Computed values

PrFe$_{2}$B$_{2}$ (I4/mmm, no. 139) by r²SCAN+rVV10 => E$_{form}$ -0.25 eV atom⁻¹
Zr4AsTe5 (C2/m) by r²SCAN+rVV10 => E$_{form}$ -1.11 eV atom⁻¹
Mo$_{2}$FeB$_{2}$ (P4/mbm, no. 127) by r2SCAN => E$_{form}$ -0.46 eV atom⁻¹
Nb$_{3}$In$_{2}$C (P4$_{1}$32, no. 213) by r2SCAN => E$_{form}$ -0.27 eV atom⁻¹
Cu$_{2}$ZnSiSe$_{4}$ (Pmn2$_{1}$, no. 31) by HSE06 => E$_{form}$ -0.55 eV atom⁻¹
sulvanite Cu3VS4 (P-43m) by r²SCAN+rVV10 => E$_{form}$ -0.70 eV atom⁻¹
ZrCo6Ge6 (P6/mmm) by r2SCAN => E$_{form}$ -0.18 eV atom⁻¹
Cu$_{2}$MgSnTe$_{4}$ (I$\bar{4}$, no. 82) by r²SCAN+rVV10 => E$_{form}$ -0.35 eV atom⁻¹
chalcopyrite ZnSiAs$_{2}$ by HSE06 => E$_{form}$ -0.27 eV atom⁻¹; vs lab value: formation enthalpy = -92.9 kJ/mol
MgGaF$_{5}$ (C2/c, no. 15) by r²SCAN+rVV10 => E$_{form}$ -3.27 eV atom⁻¹
CS2O3F2 (P3121) by r²SCAN+rVV10 => E$_{form}$ -0.96 eV atom⁻¹
Ti$_{2}$VPd (Fm$\bar{3}$m, no. 225) by r2SCAN => E$_{form}$ -0.26 eV atom⁻¹
NbCoSi (Pnma) by r2SCAN => E$_{form}$ -0.69 eV atom⁻¹
VW (Pm$\bar{3}$m, no. 221) by r2SCAN => E$_{form}$ -0.08 eV atom⁻¹
bixbyite Sc$_{2}$O$_{3}$ by r2SCAN => E$_{form}$ -3.86 eV atom⁻¹; vs lab value: formation enthalpy = -1908 kJ/mol
ScCoSi (Pnma, no. 62) by LDA => E$_{form}$ -0.95 eV atom⁻¹
SrMn2F6 (Pbcn) by r²SCAN+U => E$_{form}$ -3.38 eV atom⁻¹
LuMnGe$_{2}$ (Pbam, no. 55) by r2SCAN => E$_{form}$ -0.55 eV atom⁻¹
SrLa2Sc2O7 (I4/mmm) by HSE06 => E$_{form}$ -3.48 eV atom⁻¹
trigonal Te (P3121), no spin by rev-vdW-DF2 => E$_{form}$ 0.00 eV atom⁻¹; vs lab value: Te (amorphous): formation enthalpy = 2.7 kcal/mol (298 K, relative to crystalline Te)
MnNi$_{2}$ (I4$_{1}$/amd, no. 141) by r2SCAN => E$_{form}$ -0.19 eV atom⁻¹
Co2Sn (Cmcm) by r2SCAN => E$_{form}$ 0.28 eV atom⁻¹
InTaSe$_{2}$ (P$\bar{6}$m2, no. 187) by r2SCAN => E$_{form}$ -0.75 eV atom⁻¹
CoCrO$_{4}$ (Cmcm, no. 63) by HSE06 => E$_{form}$ -1.49 eV atom⁻¹